Simulation summary

1. Lu3In2N5 in C2/m, #12, neutral missing N atom (V_N) (site 1 of 3), 30-atom host supercell, chemical potentials taken from the elemental phases: LDA (remark: doubtful) formation energy 3.51 eV
2. InGaNAs in R3m, #160, neutral As self-interstitial (As_i), 28-atom host supercell, chemical potentials taken from the elemental phases: PBE formation energy 2.62 eV
3. Co2NiSi6 in Immm, neutral Si-on-Co antisite, 36-atom cell, from the pure elements: r2SCAN formation energy 3.27 eV
4. MgZnGa4O8 in F-43m, #216, neutral missing Ga atom (V_Ga), 28-atom host supercell, chemical potentials taken from the elemental phases: SevenNet-0 (machine-learned potential) formation energy 8.85 eV
5. YSc3O6 in R3, #146, neutral Y on the Sc site (Y_Sc) (site 3 of 3), 40-atom host supercell, chemical potentials taken from the elemental phases: PBEsol formation energy 0.43 eV
6. chalcopyrite CuAlSe2, neutral Cu self-interstitial (Cu_i), 32-atom host supercell, chemical potentials taken from the elemental phases: PBE+D3(BJ) (remark: doubtful: it includes the strain energy of another functional's geometry) formation energy 2.71 eV
7. BaSr3 in Fm-3m, #225, neutral missing Ba atom (V_Ba), 32-atom cell, Ba-rich growth conditions: r2SCAN+SOC (remark: doubtful: it includes the strain energy of another functional's geometry) formation energy 0.91 eV
8. LuThAl6 in P-6m2, #187, neutral Lu on the Al site (Lu_Al) (12-fold site), 24-atom host supercell, chemical potentials taken from the elemental phases: PBEsol formation energy 1.05 eV
9. B1 ZnO, neutral missing Zn atom (V_Zn), 32-atom cell, Zn-rich growth conditions: WC (remark: doubtful: it includes the strain energy of another functional's geometry) formation energy 4.66 eV
10. fluorite-type PtSn2, neutral missing Pt atom (V_Pt), 24-atom cell, Sn-rich growth conditions: PBE (remark: doubtful) formation energy 0.65 eV
11. SiGe5N8 in Pm, #6, neutral Si on the Ge site (Si_Ge) (site 1 of 5), 28-atom host supercell, chemical potentials taken from the elemental phases: PBEsol formation energy -2.46 eV
12. Ta3NbC4 in P-6m2, neutral Nb vacancy, 32-atom cell, from the pure elements: MS2 (remark: doubtful: it includes the strain energy of another functional's geometry) formation energy 4.16 eV